Calculated properties

SiMe3(NHSiMe3) adsorbed on amorphous HfO2 with 6.7 F per nm², coverage 0.84 × 10¹⁴ cm⁻², molecular state
functional: r²SCAN+rVV10
remark: one small patch, and a learned potential made the glass; the surface is metastable, as it has a lower form
shortest adsorbate–surface N–Hf distance: 2.42 Å
maximum adsorption-induced Si–N bond length change: 0.094 Å
maximum adsorption-induced N–H bond length change: 0.016 Å